First-principles data

According to HSE06, the (100) LaFeSi₃ surface in #107 (d_slab = 6.2 Å) has a calculated E_g of 0.00 eV.

At the HSE12s+SOC level, PtNiZn3 in C2/c shows a calculated E_g of 0.00 eV.

At the HSE06 level, Sr4SbAsBr2 in P21/m shows a calculated E_g of 1.59 eV.

At the HSE06 level, Na₂ZnSnSSe₃ in #8 shows a calculated E_g of 1.38 eV.

According to HSE06, ordered Mg₀.₇₅Zn₀.₂₅Ga in #71 has a calculated E_g of 0.00 eV.

According to HSE06, Mg₃ZnSe₃Te in #6 has a calculated E_g of 2.82 eV.

At the HSE06 level, the (001) Nb₈Pd surface in #69 (d_slab = 20.6 Å) shows a calculated E_g of 0.00 eV.

At the HISS+SOC level, FrKI₂ in #166 shows a calculated E_g of 4.55 eV.

As measured, bulk Ta2Si (I4/mcm) has a band gap of 0 eV (metallic, no gap). According to PBEsol, the (100) surface of Ta2Si in I4/mcm (9.2 Å film) has a calculated E_g of 0.00 eV.

At the PBEsol level, the (110) surface of Sn2SiGe2 in C2/m (9.7 Å film) shows a calculated E_g of 0.00 eV.

According to LDA, Cu₄Sn₃Bi in #25 has a calculated E_g of 0.00 eV.

According to HISS, the (110) Sr₂RuH₆ surface in #225 (d_slab = 5.3 Å) has a calculated E_g of 3.62 eV.